Simulation summary

- Tl3Ag(SeO4)2 in P-3m1, No. 164: r²SCAN E(VB) − E(VB−1) 0.00 eV
- HfPd6Pt in P4/mmm, No. 123: r²SCAN cell volume per atom 15.4 Å³/atom
- Ag3Fe(CN)6 in P-31m, No. 162: r²SCAN cell volume per atom 18.0 Å³/atom
- InGaSn2 in P4/mmm, No. 123: r²SCAN shortest Ga–Sn distance 3.06 angstrom, shortest In–Sn distance 3.35 angstrom